At the r²SCAN level, orthorhombic perovskite cadmium hafnate shows a calculated band gap of 3.1 eV.
According to DD-r2SCANH with spin-orbit coupling, monoclinic silver tin selenide (Ag2SnSe3) (space group Cc, No. 9) has a calculated band gap of 1.3 eV. Experimentally, Ag2SnSe3 (phase not stated) has a band gap of 0.81 eV (293 K, photoelectric measurements).
At the DD-RSH-CAM with spin-orbit coupling level, monoclinic Ag2Ga2TeSe3 (space group C2, No. 5) shows a calculated band gap of 1.6 eV.
At the HSE level, monoclinic Tl3BS3 (space group P2_1/m, No. 11) shows a calculated band gap of 1.5 eV.
At the HSE level, tetragonal SiS2 (space group I-42d) shows a calculated band gap of 4.0 eV.
At the r²SCAN level, orthorhombic Gd-Ga compound GdGa (space group Cmcm, No. 63) shows a calculated band gap of 0.0 eV.
According to HSE, orthorhombic dysprosium selenide (Dy4Se7) (space group Pban, No. 50) (remark: 4f levels left out) has a calculated band gap of 0.0 eV.
According to r2SCAN+rVV10, CuIn2AsS2 (space group I-4m2) has a calculated band gap of 0.0 eV.
At the HSE level, tetragonal ordered Hg0.5Cd0.5O (space group I-42d, No. 122) shows a calculated band gap of 0.0 eV.
According to HSE, zinc blende lithium fluoride (space group F-43m, No. 216) has a calculated band gap of 10.1 eV. In the lab, LiF (rock-salt, Fm-3m) shows a band gap of 14.0 eV (approximate).
According to r2SCANh, monoclinic Cd15ReO8Te8 (space group C2, No. 5) has a calculated band gap of 0.0 eV.
At the r2SCAN+rVV10 level, Cu2ZnSnTe2Se2 (space group C2) shows a calculated band gap of 0.0 eV.
At the r²SCAN level, orthorhombic silver magnesium gallium telluride (AgMg2GaTe4) (space group Pmn2_1, No. 31) shows a calculated band gap of 1.8 eV.
According to HSE, tetragonal lithium indium aluminum sulfide (Li2InAlS4) (space group I-4, No. 82) has a calculated band gap of 4.1 eV.
At the HSE level, tetragonal Rb3Br2Cl (space group I4/mmm, No. 139) shows a calculated band gap of 5.6 eV.
At the HSE level, monoclinic silver mercury vanadium oxide (AgHgVO4) (space group C2, No. 5) shows a calculated band gap of 2.8 eV.